{"formula": "vacancy-ordered double perovskite Cs2TeCl6", "sg": "Fm-3m", "case": "(111) surface, 18.1 Å film", "xc": "PBE0@PBE", "electron affinity [eV]": 2.70}